{"compound": "MnAg2BaS4", "space_group": "I222", "system": "+2.25% shear strain between [001] and [100]", "method": "r2SCAN meta-GGA", "total magnetic moment per atom [μB per atom]": 0.40}
{"compound": "Mn2CuSe4", "space_group": "Fd-3m", "system": "spins tetrahedral", "method": "HSE06 hybrid DFT", "maximum atom-resolved spin moment [Bohr magnetons]": 3.830}
{"compound": "Sc4C2SbAs", "space_group": "P-6m2", "system": "-0.5% biaxial strain in the (11-20) plane", "method": "r2SCAN meta-GGA", "strain perpendicular to the (11-20) plane [%]": 0.535}
{"compound": "Ni3CoGeSi3", "space_group": "R3", "method": "r2SCAN meta-GGA", "volume per atom [Å3/atom]": 11.3}